Within r²SCAN, W18O49 (space group P2/m) is found to have a DOS within ~0.4 eV of E$_F$ of 0.189 states/eV per atom.

ordered In$_4$SbAs$_{0.5}$P$_{1.5}$ (space group Pm, No. 6) was studied in r2SCAN+rVV10, where its DOS within ~0.4 eV of E$_F$ equals 0.315 states/eV per atom.

Ta$_3$Co$_7$NiAl (space group P3m1, No. 156) was studied in HSEsol (remark: doubtful: the cell isn't fully relaxed), where its DOS within ~0.4 eV of E$_F$ equals 0.414 states/eV per atom, its spin polarization near the Fermi level equals -8.76 % and its highest spin moment of any atom equals 2.070 Bohr magnetons.

Pd$_3$Ni$_3$Ag$_2$AuGa$_6$ (space group R3, No. 146) was studied in HSE06, where its DOS within ~0.4 eV of E$_F$ equals 0.364 states/eV per atom.

CoNiIn12 (space group I4/mmm) (+1.5% biaxial strain in the (110) plane) was studied in r²SCAN, where its DOS within ~0.4 eV of E$_F$ equals 0.547 states/eV per atom and its mean biaxial stress (tension positive) equals 0.991 GPa.

FeCuSi (space group Cmcm, No. 63) (at a pressure of 8 GPa) was studied in PBEsol, where its DOS within ~0.4 eV of E$_F$ equals 0.538 states/eV per atom and its highest spin moment of any atom equals 1.365 Bohr magnetons.

LaAg$_2$AlPb (space group I4mm, No. 107) (50% unlike-species pairs, I4mm ordering) was studied in r²SCAN, where its DOS within ~0.4 eV of E$_F$ equals 0.394 states/eV per atom.

Within PBEsol, Sr$_6$LiMgIn$_4$ (space group C2/m, No. 12) ([100] axis strained by -1.5%, remaining dimensions unchanged) is found to have a DOS within ~0.4 eV of E$_F$ of 0.710 states/eV per atom.

V6Cr5In (space group Immm) was studied in HISS (remark: doubtful: the average over energy may be far from the value at the Fermi level itself, and can even change the other way), where its DOS within ~0.4 eV of E$_F$ equals 0.556 states/eV per atom.

Zr3Ge4 (space group Cmcm) (+2% biaxial strain in the (100) plane, other dimensions held) was studied in r²SCAN, where its DOS within ~0.4 eV of E$_F$ equals 0.408 states/eV per atom, its ΔE vs. the undeformed cell equals 11.58 meV/atom and its mean biaxial stress (tension positive) equals 4.868 GPa.

C$_{12}$H$_8$N$_2$Te$_4$ (space group P$\bar{1}$, No. 2) (at a pressure of 0.5 GPa) was studied in rVV10 (remark: doubtful: the cell isn't fully relaxed), where its DOS within ~0.4 eV of E$_F$ equals 0.102 states/eV per atom.

Within HSE06+D3(BJ), C$_8$H$_8$O$_2$Te$_2$ (space group P$\bar{1}$, No. 2) (at a pressure of 3 GPa) is found to have a DOS within ~0.4 eV of E$_F$ of 0.064 states/eV per atom.

Within rMS-RPBEl, NbCo$_2$Ag (space group Fm$\bar{3}$m, No. 225) is found to have a DOS within ~0.4 eV of E$_F$ of 0.637 states/eV per atom.

Within PBEsol, Nb$_3$VSe$_8$ (space group P$\bar{6}$m2, No. 187) is found to have a DOS within ~0.4 eV of E$_F$ of 0.666 states/eV per atom, a spin polarization near the Fermi level of -5.64 % and a highest spin moment of any atom of 1.173 Bohr magnetons.

Ba$_2$Ir$_2$Al$_7$Cd (space group P2/m, No. 10) was studied in LDA, where its DOS within ~0.4 eV of E$_F$ equals 0.433 states/eV per atom.

Pd8AuGe2 (space group C2/m) was studied in r²SCAN, where its DOS within ~0.4 eV of E$_F$ equals 0.428 states/eV per atom.

Within PBEsol+SOC, CoPd$_2$ (space group C2/m, No. 12) (ferromagnetic (010) sheets with alternating magnetization) is found to have a DOS within ~0.4 eV of E$_F$ of 1.473 states/eV per atom, a highest spin moment of any atom of 2.017 Bohr magnetons and a largest magnitude of the atomic orbital moment μ$_L$ of 0.101 Bohr magnetons.

Within TM, FeCSi (space group C2/m, No. 12) (in the ferromagnetic phase) is found to have a DOS within ~0.4 eV of E$_F$ of 0.371 states/eV per atom, a spin polarization near the Fermi level of -0.13 % and a highest spin moment of any atom of 0.597 Bohr magnetons.

PdAg$_2$Cu$_3$Sn$_6$ (space group P3m1, No. 156) (+2% strain applied along the [0001] axis) was studied in LDA, where its DOS within ~0.4 eV of E$_F$ equals 0.373 states/eV per atom.

Within HSE06, TaPt$_6$Pb (space group Amm2, No. 38) ((100) biaxial strain, ε = -0.5%) is found to have a DOS within ~0.4 eV of E$_F$ of 0.367 states/eV per atom.

TaTcIrAl (space group P4$_2$/mmc, No. 131) was studied in MS1, where its DOS within ~0.4 eV of E$_F$ equals 0.152 states/eV per atom and its ΔE relative to the F$\bar{4}$3m configuration equals 56.35 meV/atom.

Within PBEsol, Mn$_3$Cr$_5$Fe$_3$Si$_5$ (space group R3m, No. 160) ((0001) biaxial strain, ε = -3%) (remark: doubtful: the cells may be in different spin or electronic states, so their differences needn't come from the stated change) is found to have a DOS within ~0.4 eV of E$_F$ of 0.901 states/eV per atom.

Within HSE06+D3(BJ), ZrSnPt$_3$Se$_{10}$ (space group P3m1, No. 156) ((0001) biaxial strain, ε = -0.8%) is found to have a DOS within ~0.4 eV of E$_F$ of 0.084 states/eV per atom, a ΔE vs. the undeformed cell of 1.593 meV/atom and a mean biaxial stress (tension positive) of -1.525 GPa.

ordered Y$_2$PTe$_{0.25}$Se$_{0.75}$ (space group Imm2, No. 44) (at a pressure of 0.5 GPa) was studied in PBEsol, where its DOS within ~0.4 eV of E$_F$ equals 0.358 states/eV per atom.

LuSe$_5$ (space group Cmcm, No. 63) (at a pressure of 3 GPa) was studied in rev-vdW-DF2, where its DOS within ~0.4 eV of E$_F$ equals 0.446 states/eV per atom.

Within LDA, CaPd$_4$O$_8$ (space group R$\bar{3}$m, No. 166) ((0001) biaxial strain, ε = +1.5%) (remark: doubtful: the average over energy may be far from the value at the Fermi level itself, and can even change the other way) is found to have a DOS within ~0.4 eV of E$_F$ of 0.755 states/eV per atom.

Within r²SCAN, Nb4Pd3PtSi8 (space group I-42m) is found to have a DOS within ~0.4 eV of E$_F$ of 0.493 states/eV per atom.

Within BEEF-vdW, Cr$_3$Hf$_2$Ta$_3$C$_8$ (space group P2/m, No. 10) is found to have a DOS within ~0.4 eV of E$_F$ of 0.451 states/eV per atom, a spin polarization near the Fermi level of 32.55 % and a highest spin moment of any atom of 1.919 Bohr magnetons.

Ti$_4$Mn$_2$Ir$_4$NiPtAl$_4$ (space group I$\bar{4}$2m, No. 121) was studied in PBEsol, where its DOS within ~0.4 eV of E$_F$ equals 0.358 states/eV per atom.

Within revTPSS, Sc$_2$MnAgC (space group P4/mmm, No. 123) (sheared by +1.5% between the [001] and [110] axes) is found to have a DOS within ~0.4 eV of E$_F$ of 0.613 states/eV per atom, a highest spin moment of any atom of 2.734 Bohr magnetons, a ΔE vs. the undeformed cell of 0.702 meV/atom and a shear stress τ of 0.918 GPa.

Sc4Hf2TlIn (space group P4/mmm) (+1.5% biaxial strain in the (001) plane) was studied in r2SCAN+SOC, where its DOS within ~0.4 eV of E$_F$ equals 0.943 states/eV per atom.

Cr$_3$GaC$_2$ (space group P6$_3$/mmc, No. 194) (-0.5% strain applied along the [11$\bar{2}$0] axis) was studied in r²SCAN, where its DOS within ~0.4 eV of E$_F$ equals 0.635 states/eV per atom, its spin polarization near the Fermi level equals 45.81 % and its highest spin moment of any atom equals 1.920 Bohr magnetons.